DFT results

When the reaction Ru(acac)3(g) + 23/2 O3(g) → Ru(s) + 15 CO2(g) + 21/2 H2O(g) (acac: acetylacetonate) is calculated with r²SCAN+rVV10//rev-vdW-DF2 (remark: this method missed its lab check, putting depositions too far uphill), the electronic contribution to the reaction energy is -90.51 eV, the ΔG at 200 °C with each gas at 1 bar is -98.89 eV, the ΔG at 300 °C with each gas at 1 bar is -100.70 eV and the ΔG at 400 °C with each gas at 1 bar is -102.48 eV.

We ran r²SCAN+rVV10//rev-vdW-DF2 on the reaction Co(tmeda)Cl2(g) + 4/7 N2O(g) → Co(s) + 6/7 tmeda(g) + 2/7 HCN(g) + 4/7 CO(g) + 4/7 N2(g) + 2 HCl(g) (tmeda: tetramethylethylenediamine) (remark: this method missed its lab check, putting depositions too far uphill) and found that its electronic contribution to the reaction energy is 1.68 eV, its ΔG at 200 °C with each gas at 1 bar is -0.57 eV, its ΔG at 300 °C with each gas at 1 bar is -0.96 eV and its ΔG at 400 °C with each gas at 1 bar is -1.35 eV.

We ran optB88-vdW//rev-vdW-DF2 on the reaction Ti(CH3)Cl3(g) + 33/8 SiH2I2(g) → TiSi2(s) + 1/4 SiI3CH3(g) + 15/8 SiI4(g) + 9/4 H2(g) + 3/4 CH4(g) + 3 HCl(g) (remark: this method missed its lab check, putting depositions too far uphill) and found that its electronic contribution to the reaction energy is 1.48 eV, its ΔG at 200 °C with each gas at 1 bar is 0.32 eV, its ΔG at 300 °C with each gas at 1 bar is 0.08 eV and its ΔG at 400 °C with each gas at 1 bar is -0.16 eV.

We ran rev-vdW-DF2 on the reaction 3 MoF5(g) + 6 SiH3CH3(g) → Mo3Si(s) + 5 SiF3CH3(g) + 9 H2(g) + CH3(g) (remark: this method missed its lab check, putting depositions too far uphill) and found that its electronic contribution to the reaction energy is -17.90 eV, its ΔG at 200 °C with each gas at 1 bar is -20.51 eV, its ΔG at 300 °C with each gas at 1 bar is -20.98 eV and its ΔG at 400 °C with each gas at 1 bar is -21.48 eV.

When the reaction 2/3 Al(CH3)3(g) + MoO2I2(g) → Mo(s) + 2/3 AlI3(g) + 2 CO(g) + 3 H2(g) is calculated with rev-vdW-DF2 (remark: this method missed its lab check, putting depositions too far uphill), the electronic contribution to the reaction energy is 2.93 eV, the ΔG at 200 °C with each gas at 1 bar is 0.07 eV, the ΔG at 300 °C with each gas at 1 bar is -0.40 eV and the ΔG at 400 °C with each gas at 1 bar is -0.88 eV.

We ran rev-vdW-DF2 on the overall reaction Ti(C6H6)2(g) + SiCl4(g) + 2H2(g) = TiSi(s) + 2C6H6(g) + 4HCl(g) (remark: this method missed its lab check, putting depositions too far uphill) and found that its electronic contribution to the reaction energy is 1.52 eV, its ΔG at 200 °C with each gas at 1 bar is 0.10 eV, its ΔG at 300 °C with each gas at 1 bar is -0.19 eV and its ΔG at 400 °C with each gas at 1 bar is -0.49 eV.

When the reaction WF6(g) + 3/2 CH3OH(g) → W(s) + 3/2 CO(g) + 6 HF(g) is calculated with r²SCAN+rVV10//rev-vdW-DF2 (remark: this method missed its lab check, putting depositions too far uphill), the electronic contribution to the reaction energy is 5.62 eV, the ΔG at 200 °C with each gas at 1 bar is 1.97 eV, the ΔG at 300 °C with each gas at 1 bar is 1.28 eV and the ΔG at 400 °C with each gas at 1 bar is 0.58 eV.

When the reaction 2 Ta(CH3)3Cl2(g) + 13/4 [AlH(CH3)2]2(g) → Ta2Al(s) + 3/2 Al(CH3)3(g) + 4 Al(CH3)2Cl(g) + 13/2 CH4(g) is calculated with RPBE//rev-vdW-DF2 (remark: this method missed its lab check, putting depositions too far uphill), the electronic contribution to the reaction energy is -6.10 eV, the ΔG at 200 °C with each gas at 1 bar is -9.95 eV, the ΔG at 300 °C with each gas at 1 bar is -10.80 eV and the ΔG at 400 °C with each gas at 1 bar is -11.62 eV.

When the reaction 1/2 [Cu(iPr-amd)]2(g) + 1/2 H2O2(g) → Cu(s) + CH3CH(CH3)NC(CH3)NC(CH3)CH3(g) + H2O(g) (iPr-amd: N,N'-diisopropylacetamidinate) is calculated with RPBE//rev-vdW-DF2 (remark: this method missed its lab check, putting depositions too far uphill), the electronic contribution to the reaction energy is -1.53 eV, the ΔG at 200 °C with each gas at 1 bar is -2.53 eV, the ΔG at 300 °C with each gas at 1 bar is -2.72 eV and the ΔG at 400 °C with each gas at 1 bar is -2.91 eV.

We ran rev-vdW-DF2 on the reaction Ni(tmeda)Cl2(g) + H2O(g) → Ni(s) + tmeda(g) + 1/2 O2(g) + 2 HCl(g) (tmeda: tetramethylethylenediamine) (remark: this method missed its lab check, putting depositions too far uphill) and found that its electronic contribution to the reaction energy is 3.07 eV, its ΔG at 200 °C with each gas at 1 bar is 1.64 eV, its ΔG at 300 °C with each gas at 1 bar is 1.41 eV and its ΔG at 400 °C with each gas at 1 bar is 1.17 eV.

When the reaction consuming 5 TiI4(g) and 32 SiHCl3(g) and releasing 9 SiCl4(g), 20 SiCl3I(g) and 16 H2(g) per Ti5Si3(s) formed is calculated with r²SCAN+rVV10//rev-vdW-DF2 (remark: this method missed its lab check, putting depositions too far uphill), the electronic contribution to the reaction energy is 5.09 eV, the ΔG at 200 °C with each gas at 1 bar is 1.96 eV, the ΔG at 300 °C with each gas at 1 bar is 1.43 eV and the ΔG at 400 °C with each gas at 1 bar is 0.90 eV.

When the reaction Ni(CH2CHCH2)Cp(g) + 2 SiH3CH3(g) → NiSi2(s) + CpH(g) + 3/2 C2H2(g) + 7/2 H2(g) + 2 CH3(g) is calculated with r²SCAN+rVV10//rev-vdW-DF2 (remark: this method missed its lab check, putting depositions too far uphill), the electronic contribution to the reaction energy is 5.96 eV, the ΔG at 200 °C with each gas at 1 bar is 2.28 eV, the ΔG at 300 °C with each gas at 1 bar is 1.63 eV and the ΔG at 400 °C with each gas at 1 bar is 0.97 eV.

We ran r²SCAN+rVV10//rev-vdW-DF2 on the reaction MoCl4(g) + 6 Si2Cl6(g) → MoSi2(s) + 10 SiCl4(g) (remark: this method missed its lab check, putting depositions too far uphill) and found that its electronic contribution to the reaction energy is -4.73 eV, its ΔG at 200 °C with each gas at 1 bar is -6.07 eV, its ΔG at 300 °C with each gas at 1 bar is -6.30 eV and its ΔG at 400 °C with each gas at 1 bar is -6.52 eV.

When the reaction Ni(iPr-dad)2(g) + AlH3(N(CH3)3)(g) → NiAl(s) + 2 iPr-dad(g) + N(CH3)3(g) + 3/2 H2(g) (iPr-dad: 1,4-diisopropyl-1,4-diazabutadiene) is calculated with RPBE//rev-vdW-DF2 (remark: this method missed its lab check, putting depositions too far uphill), the electronic contribution to the reaction energy is -1.78 eV, the ΔG at 200 °C with each gas at 1 bar is -3.83 eV, the ΔG at 300 °C with each gas at 1 bar is -4.22 eV and the ΔG at 400 °C with each gas at 1 bar is -4.62 eV.

When the reaction Ir(hfac)(CO)2(g) + 9/2 CH3CH2OH(g) → Ir(s) + 9/2 CH3CHO(g) + 3/2 C2H2(g) + 4 CO(g) + 1/2 H2(g) + 6 HF(g) (hfac: hexafluoroacetylacetonate) is calculated with rev-vdW-DF2 (remark: this method missed its lab check, putting depositions too far uphill), the electronic contribution to the reaction energy is 7.56 eV, the ΔG at 200 °C with each gas at 1 bar is -1.72 eV, the ΔG at 300 °C with each gas at 1 bar is -3.41 eV and the ΔG at 400 °C with each gas at 1 bar is -5.11 eV.

We ran rev-vdW-DF2 on the reaction Rh(hfac)(CO)2(g) + 1/2 N2H4(g) → Rh(s) + 2 CF3CHO(g) + HCN(g) + 2 CO(g) (hfac: hexafluoroacetylacetonate) (remark: this method missed its lab check, putting depositions too far uphill) and found that its electronic contribution to the reaction energy is 3.27 eV, its ΔG at 200 °C with each gas at 1 bar is 0.13 eV, its ΔG at 300 °C with each gas at 1 bar is -0.46 eV and its ΔG at 400 °C with each gas at 1 bar is -1.03 eV.

We ran optB88-vdW//rev-vdW-DF2 on the reaction Zr(N(CH3)2)3Cp(g) + 2 SiH3CH3(g) → ZrSi2(s) + 3 CH3NCH2(g) + 7/2 C2H4(g) + 3 H2(g) (remark: this method missed its lab check, putting depositions too far uphill) and found that its electronic contribution to the reaction energy is 5.82 eV, its ΔG at 200 °C with each gas at 1 bar is 1.04 eV, its ΔG at 300 °C with each gas at 1 bar is 0.15 eV and its ΔG at 400 °C with each gas at 1 bar is -0.75 eV.

We ran r²SCAN+rVV10//rev-vdW-DF2 on the reaction Ni(acac)2(g) + SiH3Cl(g) → NiSi(s) + 2 Hacac(g) + HCl(g) (Hacac: acetylacetone (enol), acac: acetylacetonate) (remark: this method missed its lab check, putting depositions too far uphill) and found that its electronic contribution to the reaction energy is -0.72 eV, its ΔG at 200 °C with each gas at 1 bar is -1.41 eV, its ΔG at 300 °C with each gas at 1 bar is -1.57 eV and its ΔG at 400 °C with each gas at 1 bar is -1.72 eV.

We ran r²SCAN+rVV10//rev-vdW-DF2 on the reaction 4 Ti(CH3)Cl3(g) + 3/2 (CH3)2NNH2(g) → TiN(s) + 3 TiCl4(g) + 1/2 HN(CH3)2(g) + CH3NCH2(g) + 2 CH3(g) + 2 CH4(g) + 1/2 NH3(g) (remark: this method missed its lab check, putting depositions too far uphill) and found that its electronic contribution to the reaction energy is -1.98 eV, its ΔG at 200 °C with each gas at 1 bar is -4.15 eV, its ΔG at 300 °C with each gas at 1 bar is -4.54 eV and its ΔG at 400 °C with each gas at 1 bar is -4.93 eV.

When the reaction RuCp2(g) + 6 AlH3(N(CH3)3)(g) → RuAl6(s) + 6 N(CH3)3(g) + 5 C2H4(g) + 4 H2(g) is calculated with r²SCAN+rVV10//rev-vdW-DF2 (remark: this method missed its lab check, putting depositions too far uphill), the electronic contribution to the reaction energy is -2.43 eV, the ΔG at 200 °C with each gas at 1 bar is -7.43 eV, the ΔG at 300 °C with each gas at 1 bar is -8.53 eV and the ΔG at 400 °C with each gas at 1 bar is -9.63 eV.

We ran rev-vdW-DF2 on the reaction consuming 5 MoOCl4(g) and 32 SiHCl3(g) and releasing 29 SiCl4(g), 11 H2(g) and 5 H2O(g) per Mo5Si3(s) formed (remark: this method missed its lab check, putting depositions too far uphill) and found that its electronic contribution to the reaction energy is -13.80 eV, its ΔG at 200 °C with each gas at 1 bar is -15.32 eV, its ΔG at 300 °C with each gas at 1 bar is -15.69 eV and its ΔG at 400 °C with each gas at 1 bar is -16.05 eV.

We ran rev-vdW-DF2 on the reaction Pt(acac)2(g) + 6 HCOOH(g) → Pt(s) + 16 CO(g) + 13 H2(g) (acac: acetylacetonate) (remark: this method missed its lab check, putting depositions too far uphill) and found that its electronic contribution to the reaction energy is 19.97 eV, its ΔG at 200 °C with each gas at 1 bar is 1.76 eV, its ΔG at 300 °C with each gas at 1 bar is -1.30 eV and its ΔG at 400 °C with each gas at 1 bar is -4.38 eV.

When the reaction 3 Al(CH3)3(g) + ZrI4(g) → ZrAl3(s) + 5/2 C2H6(g) + 4 CH3I(g) is calculated with rev-vdW-DF2 (remark: this method missed its lab check, putting depositions too far uphill), the electronic contribution to the reaction energy is 1.48 eV, the ΔG at 200 °C with each gas at 1 bar is 1.18 eV, the ΔG at 300 °C with each gas at 1 bar is 1.08 eV and the ΔG at 400 °C with each gas at 1 bar is 0.99 eV.

We ran optB88-vdW//rev-vdW-DF2 on the reaction Co(acac)2(g) + 2 SiH4(g) → CoSi2(s) + 2 CH3CCH(g) + 2 HCHO(g) + 2 CO(g) + 5 H2(g) (acac: acetylacetonate) (remark: this method missed its lab check, putting depositions too far uphill) and found that its electronic contribution to the reaction energy is 6.90 eV, its ΔG at 200 °C with each gas at 1 bar is 0.54 eV, its ΔG at 300 °C with each gas at 1 bar is -0.61 eV and its ΔG at 400 °C with each gas at 1 bar is -1.77 eV.

When the reaction NbH3Cp2(g) + 2 SiH3N(CH3)2(g) → NbSi2(s) + 2 CpH(g) + 2 CH3NCH2(g) + 9/2 H2(g) is calculated with RPBE//rev-vdW-DF2 (remark: this method missed its lab check, putting depositions too far uphill), the electronic contribution to the reaction energy is 1.56 eV, the ΔG at 200 °C with each gas at 1 bar is -2.26 eV, the ΔG at 300 °C with each gas at 1 bar is -2.97 eV and the ΔG at 400 °C with each gas at 1 bar is -3.68 eV.

When the reaction 2 Ru(Me-amd)2(CO)2(g) + Si3H8(g) → Ru2Si3(s) + 4 CH3NCCH2(g) + 4 HCN(g) + 4 CO(g) + 10 H2(g) (Me-amd: N,N'-dimethylacetamidinate) is calculated with r²SCAN+rVV10//rev-vdW-DF2 (remark: this method missed its lab check, putting depositions too far uphill), the electronic contribution to the reaction energy is 15.69 eV, the ΔG at 200 °C with each gas at 1 bar is 0.92 eV, the ΔG at 300 °C with each gas at 1 bar is -1.66 eV and the ΔG at 400 °C with each gas at 1 bar is -4.26 eV.

We ran optB88-vdW//rev-vdW-DF2 on the reaction 3/4 Co(s) + H2O2(g) → 1/4 Co3O4(s) + H2O(g) (remark: not checked against measurements) and found that its electronic contribution to the reaction energy is -3.24 eV, its ΔG at 200 °C with each gas at 1 bar is -3.10 eV, its ΔG at 300 °C with each gas at 1 bar is -3.07 eV and its ΔG at 400 °C with each gas at 1 bar is -3.04 eV.

When the reaction 40/13 ZrAl3(s) + Zr(N(CH3)2)4(g) → 17/13 Al4C3(s) + 4 AlN(s) + 53/13 ZrC(s) + 12 H2(g) is calculated with optB88-vdW//rev-vdW-DF2 (remark: this method missed its lab check, putting depositions too far uphill), the electronic contribution to the reaction energy is -12.06 eV, the ΔG at 200 °C with each gas at 1 bar is -19.90 eV, the ΔG at 300 °C with each gas at 1 bar is -20.97 eV and the ΔG at 400 °C with each gas at 1 bar is -22.07 eV.

We ran r²SCAN+rVV10//rev-vdW-DF2 on the reaction Sc(N(CH3)2)3(g) + 1/2 Si2H6(g) → ScSi(s) + 3 CH3NCH2(g) + 3 H2(g) (remark: this method missed its lab check, putting depositions too far uphill) and found that its electronic contribution to the reaction energy is 2.92 eV, its ΔG at 200 °C with each gas at 1 bar is -0.36 eV, its ΔG at 300 °C with each gas at 1 bar is -0.93 eV and its ΔG at 400 °C with each gas at 1 bar is -1.51 eV.

We ran rev-vdW-DF2 on the reaction Ta(N(CH3)2)5(g) + (CH3)3CNH2(g) → TaN(s) + CH3C(CH2)CH3(g) + 5/2 C2H2(g) + 5 HCN(g) + 23/2 H2(g) (remark: this method missed its lab check, putting depositions too far uphill) and found that its electronic contribution to the reaction energy is 17.70 eV, its ΔG at 200 °C with each gas at 1 bar is 2.61 eV, its ΔG at 300 °C with each gas at 1 bar is 0.10 eV and its ΔG at 400 °C with each gas at 1 bar is -2.44 eV.

We ran optB88-vdW//rev-vdW-DF2 on the reaction 2 Ni(acac)2(g) + 14 Al(CH3)2Cl(g) + 13/2 H2(g) → Ni2Al3(s) + 4 Al(acac)(CH3)2(g) + 7 Al(CH3)Cl2(g) + 13 CH4(g) (acac: acetylacetonate) (remark: this method missed its lab check, putting depositions too far uphill) and found that its electronic contribution to the reaction energy is -19.02 eV, its ΔG at 200 °C with each gas at 1 bar is -17.03 eV, its ΔG at 300 °C with each gas at 1 bar is -16.84 eV and its ΔG at 400 °C with each gas at 1 bar is -16.62 eV.

We ran r²SCAN+rVV10//rev-vdW-DF2 on the reaction 6/13 ZrAl3(s) + Al(CH3)2Cl(g) → 0.5128 Al4C3(s) + 1/3 AlCl3(s) + 6/13 ZrC(s) + 3 H2(g) (remark: this method missed its lab check, putting depositions too far uphill) and found that its electronic contribution to the reaction energy is -0.20 eV, its ΔG at 200 °C with each gas at 1 bar is -1.28 eV, its ΔG at 300 °C with each gas at 1 bar is -1.39 eV and its ΔG at 400 °C with each gas at 1 bar is -1.52 eV.